Simulation summary

Within r²SCAN, Ca₅Sn₂ in Cccm, No. 66 is found to have an average energy of a set of vacancies of 0.89 eV.
Within r²SCAN, Al₄FeMn₃ in I4/mmm, No. 139 is found to have an average energy of a set of vacancies of 1.68 eV.